Calculated properties

formula	space group	case	method	remark	CBM depth below vacuum [eV]
SnAt$_2$	-	substitutional In impurity at the Sn site in a sheet, site fraction 1/12	SOGGA	-	4.69
chalcopyrite CuBSe2	I-42d	(110) surface, 5.6 Å film	PBEsol	-	4.82
rhombohedral NdOF	R-3m	(0001) surface, 6.5 Å film	HSE06	-	1.61
ReO3-type ZrCaF$_6$	-	(110) slab, 12.0 Å thick film	OFR2	-	2.73
PbZnSeTe	-	sheet	HISS	doubtful	4.18
14H-PbI$_2$	-	2D sheet, layer count 3	r2SCAN+rVV10+SOC	-	4.40
Ga$_2$PBi	I$\bar{4}$2d	(110) slab, 8.3 Å thick film	PBEsol	-	3.93
LuFrS$_2$	P6$_3$/mmc	(11$\bar{2}$0) slab, 7.9 Å thick film	HSE06	-	1.46
Sb$_2$STe$_2$	-	neutral S vacancy (6-fold site) in a sheet, calculated in a cell of 40 atoms	TASK	doubtful: the cells may differ in a second way, such as a distortion that only some of them made, so their differences needn't come from the stated change	3.94
In3AsS3	Cm	(010) surface, 8.1 Å film	HSE03	-	4.23
LaBrI$_2$	P2$_1$/m	(001) slab, 22.5 Å thick film	HSEsol+SOC	-	3.58
Cs2MgCl4	I4/mmm	(001) surface, 8.4 Å film	MS-PBEl	-	0.60
MgCuP	F-43m	(110) surface, 10.2 Å film	TASK	-	2.19
CdAs$_2$	P4$_1$2$_1$2	(001) slab, 20.6 Å thick film	HSE06	-	3.24
AlFeLa$_2$O$_6$	I4/m	(100) slab, 10.8 Å thick film	PBEsol	not the ground state	4.53
RhSeI	P2$_1$/m	2D sheet, layer count 1	SG4	-	3.98
hexagonal YH$_3$O$_3$	P6$_3$/m	(0001) slab, 7.0 Å thick film	HSE12s	-	1.09
Pb2Ti3O8	C2/m	(110) surface, 16.0 Å film	optPBE-vdW	-	3.31
Y$_2$S$_2$Se	Immm	(010) slab, 10.7 Å thick film	MVS	-	3.51
ZrCu$_2$Tl$_2$S$_4$	C2/m	(010) slab, 7.4 Å thick film	r2SCAN	-	3.55
Pt3Se4Te2	-	sheet	HISS	doubtful	3.62
ordered InTe$_{0.5}$S$_{0.5}$	-	neutral Te vacancy in a sheet, calculated in a cell of 36 atoms	rev-vdW-DF2	doubtful	5.02
GaBaGeH	P3m1	(11$\bar{2}$0) slab, 6.5 Å thick film	HSE06	-	3.43
SnGe$_2$	C2/m	(100) slab, slab thickness 6.3 Å, H-passivated	PBEsol	-	3.85